{"compound": "PbBiAsTe", "space_group": "P4/mmm, tetragonal", "method": "r²SCAN+rVV10", "magnetic moment [μB per atom]": 0.00}